Calculations on tetragonal Ni2LaGe2 (I4/mmm, No. 139) with PBEsol yield a net magnetic moment μ of 0.00 μB per atom.
With r2SCAN, we obtain for orthorhombic PdRhLa2 (Amm2, No. 38) a net magnetic moment μ of 0.00 μB per atom.
With r2SCAN+rVV10, we obtain for orthorhombic Ba3AsO (Cmcm, No. 63) a net magnetic moment μ of 0.18 μB per atom.
Calculations on TiP2O7 (Pa-3) with r2SCAN yield a net magnetic moment μ of 0.00 μB per atom.
With r2SCAN, we obtain for rhombohedral SnMgLa2O6 (R-3, No. 148) a net magnetic moment μ of 0.00 μB per atom.
Calculations on triclinic Y2Ca4Se7 (P-1, No. 2) with r2SCAN yield a net magnetic moment μ of 0.00 μB per atom.
Calculations on rhombohedral BiSbCl6 (R3, No. 146) with HSE06+D3 yield a net magnetic moment μ of 0.00 μB per atom.
Calculations on SrAuPb (F-43m) with r2SCAN yield a net magnetic moment μ of 0.00 μB per atom.
With r2SCAN, we obtain for PbSb2O6 (P-31m) a net magnetic moment μ of 0.00 μB per atom.
Calculations on triclinic Na8O10P2 (P-1, No. 2) with r2SCAN yield a net magnetic moment μ of 0.00 μB per atom.
With r2SCAN, we obtain for tetragonal Os2TaEr (P4/mmm, No. 123) (remark: 4f moments left out) a net magnetic moment μ of 0.00 μB per atom.
Calculations on KAgThCl6 (P-3) with r2SCAN+rVV10 yield a net magnetic moment μ of 0.00 μB per atom.
Calculations on Rh2B (I4/mcm) with PBE yield a net magnetic moment μ of 0.00 μB per atom.
Calculations on α-cadmium sulphate with PBE yield a net magnetic moment μ of 0.00 μB per atom.
Calculations on trigonal Mn2BiO6 (P-31m, No. 162) with r2SCAN+U yield a net magnetic moment μ of 0.00 μB per atom.
Calculations on monoclinic Cd2SO6H2 (C2/c, No. 15) with r2SCAN yield a net magnetic moment μ of 0.00 μB per atom.